Simulation summary

V3SnGe4 (space group P-43m) by r2SCAN → average volume per atom 24 Å3/atom
ZnCdSeO (space group I212121) by MACE-MPA-0 (machine-learned potential) → average volume per atom 19 Å3/atom
ordered AlSe0.5S0.5 (space group R3m), (0001) biaxial strain, ε = +2.4% by PBE+D3(BJ) → average volume per atom 24 Å3/atom
ReSSe (space group P-1), (001) biaxial strain, ε = +1% by PET-OMat-S+D3(BJ) (machine-learned potential) → average volume per atom 19 Å3/atom